Crystal	Symmetry	System	Method	Remark	Result
decomposition of the NbI adsorbate to Nb and I adatoms on silicon-terminated NbSi₂(10-12)	-	-	optB88-vdW//rev-vdW-DF2	this method puts whole depositions too far uphill; the surface itself rearranges	reaction energy with each species adsorbed separately 0.68 eV
interstitial H near the interface of amorphous SiO2 on amorphous InGaZnO4	-	4.0 Å into the amorphous InGaZnO4 from interface 2, bonded to 1 O at charge +1, bonded to 1 Ga at charge -1	TASK	one site in one model; one charge is only metastable; its depth differs with its charge; the same calculation in HSE06 missed its lab check	Et − Ev (+1/0), a-InGaZnO₄ 5.15 eV
gas-phase dissociative electron attachment e⁻ + Te(tBu)F → Te(tBu)⁻ + F	-	-	PBE0-D3(BJ)//ωB97X-D3(BJ)	not checked against measurements	0 K thermochemical limit for the reaction 1.78 eV
beta-Ga₂O₃	-	nitrogen interstitial migration, path: the lowest for long-range travel along one line, charge +3	hybrid DFT (HSE06)	a rival form or path lies close; not checked against measurements	migration volume (positive if pressure raises the barrier) -0.1 Å^3; biaxial strain sensitivity of the activation energy for migration, (001) plane, tension positive -46 meV/%; slope of the hopping barrier versus tensile strain for uniaxial loading along [100] 14 meV/%
amorphous oxide with a metal composition of In:Ga:Zn = 4:2:3	-	Ga atom (bonded to 4 O at 1.84 to 1.90 Å), quenched, defect-free, sample ID 3	r2SCAN with semicore states	such values missed their lab check; a learned potential made the glass	gallium-71 quadrupolar coupling C_Q -23.4 MHz
Si(111) with one H bonded to every outermost Si atom	-	etch step (*Si)2SiF2 + F(g) → (*Si)SiF3 + *Si• (F• breaking the Si-Si back bond; once the site has reacted with 1 HF), 1.15 nm² slab cell	RPBE//r2SCAN+rVV10	not checked against measurements; the path was followed in a higher electronic state	energy of reaction, separated reactants to product -3.75 eV
CW	P-6m2	free-standing 1.26 nm thick (10-10) film, 10-atomic-layer slab, asymmetrically terminated, topmost layer C	PBEsol on rescaled r2SCAN geometries	this method missed its lab check on elements' work functions	work function Φ averaged over both faces 5.40 eV
Sc-O bond breaking by HF(aq) in Sc₂O₃ modeled as a Sc(OH)F(H₂O)-OSc(OH)₂(H₂O) cluster	-	3 additional explicit water molecules, 1 M etchant, pathway in which the metal first binds the incoming group	r2SCAN-D4/SMD//B3LYP-D4	this method missed its lab check; the metal has fewer neighbors than in many solids, so may react far more easily than its film; the metal may hold too few waters; ωB97M-V's barriers on metals are below measured ones; forms with a further bridge, which can be much lower, were left out	activation free energy at 25 °C (largest rise from the reactants or any earlier minimum) 41.0 kJ/mol; common logarithm of the transition-state theory (TST) rate per bond per second in 1 molar etchant at 25 °C 5.6
AlTi	P4/mmm	free-standing 0.23 nm thick (111) film, 1 ML film, 300 K, I ∥ [1-10], 4-atom cell indexing	PBEsol on rescaled r2SCAN geometries	not checked against measurements	G_ball/W 4.27 G₀/nm; ballistic conductance per unit area 1.44 ×10¹⁵ S/m²; conductance per unit cross section relative to bulk in the ballistic limit 1.62; bulk-normalized conductivity (CRTA, same τ as bulk) 1.80; relative contribution of the majority spin channel to the total ballistic conductance 60 %
GaInO₄Zn	P2/m	silicon–oxygen complex (Si_Ga–Oᵢ), Ga and Zn ordered in rows, charge +1, on the O site with 1 Ga at 1.94 Å and 3 In at 2.21 to 2.23 Å, atom: Si with 5 O at 1.70 to 1.81 Å, part of the defect	PBEsol ΔSCF on r2SCAN geometries	such values missed their lab check; the frozen core may make Si's shifts 10 to 20% too large	Si 2p binding energy minus that of silicon substituting for gallium in charge state +1 0.24 eV
the aqueous cleavage of the Ge-H bond of Ge(SiH3)2(OH)-H (a cluster model of SiGe) by water	-	3 further explicit waters, in pure water, direct path with no adduct	PBE0-D3(BJ)/SMD//B3LYP-D4	this method missed its lab check	G(reactant complex) − G(separated reactants) at 25 °C 9.9 kJ/mol; Gibbs free energy of activation for Ge–O bond formation, Ge–H bond cleavage and 2 H transfers at 25 °C relative to the separated reactants 151.3 kJ/mol; G(product complex) − G(separated reactants) at 25 °C 10.1 kJ/mol
reaction Ru(CH2CHCHCH2)(PhEt)* → Ru(CH2CHCHCH)(PhEt)* + H* on Ru(10-15)	-	PhEt: ethylbenzene	rev-vdW-DF2	-	TS C···H distance (bond cleavage) 1.50 angstrom; ν_imag of the transition state (magnitude, slab frozen) 772 cm-1; net QTAIM charge on the adsorbate in the transition state -0.73 e; zero-point vibrational energy correction to the forward reaction barrier -0.14 eV
a-InZnO (In:Zn = 1:1)	-	O atom (bonded to 2 In and 2 Zn at 1.99 to 2.16 Å), quenched, defect-free, sample ID 4	r2SCAN with semicore states	such values missed their lab check; a learned potential made the glass	¹⁷O C_Q 3.47 MHz
B₂Ti	P6/mmm	nickel interstitial (Niᵢ)	DFT (r2SCAN)	-	q_Bader(Ni) -0.42 e; Ni magnetic moment 0.0 μ_B; defect relaxation volume 15.8 Å^3; minimum Ni-B distance 1.89 angstrom; minimum Ni-Ti distance 2.01 angstrom
the Σ9 (111)/(-1-15)[1-10] asymmetric tilt grain boundary in fcc Ir	-	-	RPBE	not checked against measurements	work of separation, W_sep 3.40 J m⁻²
F on O's site in amorphous In-Ga-Zn oxide (In:Ga:Zn = 5:1:6)	-	charge +1, as a fluoride ion, with F bonded to Zn at 2.07 Å, In at 2.15 Å, Zn at 2.17 Å	DFT (r2SCAN)	a learned potential made the glass	highest harmonic LVM wavenumber of the defect in a rigid host 358 cm-1; Bader charge on that F atom -0.79 e